First-principles data

Q: What does rev-vdW-DF2 give for the reaction Ti(CH3CH(CH3)O)3(NH2)* → Ti(CH3CH(CH3)O)3(NH)* + H* on N/Ti-terminated TiN(100) (remark: this method missed its lab check)?
A: The reaction barrier measured from the adsorbed reactant is 1.41 eV.

Q: What does r2SCAN-D4//PBE0-D3(BJ) give for the gas-phase reaction SbMe3 + HF → SbMe2F + CH4 (remark: not checked against measurements)?
A: The heat of reaction at 298 K (ΔH, negative if exothermic) is -91.9 kJ mol⁻¹.